Computed values

crystal & space group & method & result \\
\hline
C22H25Br2NO2S2Sn & P-1 & RS-DDH & computed energy band gap 3.5 eV \\
rock salt HgS & - & HSEsol & DOS within ~0.2 eV of E$_F$ 0.331 states/eV per atom; average Fermi velocity 5.681 10⁵ m/s \\
ε-Au$_3$In & - & DFT-PBEsol & bulk modulus 141 GPa \\
Hf3VFe4 & P4/mmm & DFT (LDA) & net magnetization 0.1 μB/atom \\